DFT results

compound  symmetry  case  theory  remark  result  experiment
monoclinic La4CoCl5 (lanthanum cobalt chloride)  C2/m, monoclinic  (010) surface plane, 8.7-Å-thick slab  PBEsol  doubtful: the gap is so narrow that the bands may be crossed or inverted  calculated Eg^dir 0.065 eV  -
orthorhombic Ni4AlGe (nickel aluminum germanide)  Pmc21, orthorhombic  neutral antisite Al on the Ge sublattice, supercell size: 24 atoms  r2SCAN  -  electronic density of states near the Fermi level (within about 0.4 eV) 0.550 states/eV per atom  -
monoclinic intermetallic CaLa2Cu2Al7  C2/m, monoclinic  neutral antisite Cu on the La sublattice, supercell size: 36 atoms  HSE06  -  electronic density of states near the Fermi level (within about 0.4 eV) 0.335 states/eV per atom  -
monoclinic Mo4P3As5  Cm, monoclinic  -  v2-sregTM  -  electronic density of states near the Fermi level (within about 0.4 eV) 0.343 states/eV per atom  -
triclinic intermetallic Ti4Nb2Mo  P-1, triclinic  (001) surface plane, 18.1-Å-thick slab  HSE06  -  work function 3.82 eV  -
cubic perovskite KNbO3  -  -  vdW-DF-cx  -  modulus of rigidity (Hill average) 115.9 GPa; VRH Young's modulus 287.4 GPa; second-order elastic constant C11 410.1 GPa; second-order elastic constant C12 71.84 GPa; second-order elastic constant C44 89.57 GPa; Poisson's ratio (Voigt–Reuss–Hill average) 0.240  C11 = 255 GPa (cubic, high-temperature cubic phase), C12 = 80 GPa (cubic perovskite), C44 = 90 GPa (cubic perovskite)
trigonal Zr3SSe5  P3m1, trigonal  -  rVV10  -  calculated largest Eg near the Fermi energy 0.332 eV; calculated HOMO-LUMO gap 0.332 eV  -
tetragonal BaLaAgO4 (barium lanthanum silver oxide)  I4mm, tetragonal  -  r2SCAN  -  density 6.849 g cm⁻³; average nearest-neighbour interatomic distance 2.194 angstrom; mean separation ⟨d⟩ between silver and its 6 closest neighbors 2.135 angstrom  -